First-principles data

- Ga4AlIn3O12 (space group R3): DFT (r2SCAN) (remark: doubtful: it includes the strain energy of another functional's geometry) formation energy -2.12 eV/atom
- PtNiSi2 (space group Pmn2_1): DFT (PBEsol) (remark: doubtful: it includes the strain energy of another functional's geometry) formation energy -0.63 eV/atom
- tetragonal Pt2Si: DFT (PBE) formation energy -0.72 eV/atom; vs experimental value: formation enthalpy = -213 kJ/mol, or -0.737 eV/atom (298 K)
- ordered TlCl0.5I0.5 (space group Amm2): rev-vdW-DF2 formation energy -0.95 eV/atom